At the r²SCAN level, Na5Ir3O12 (space group R-3) shows an atomic volume of 12 Å3/atom. According to r²SCAN+rVV10, Rb2LiLaBr6 (space group Fm-3m) has an atomic volume of 34 Å3/atom.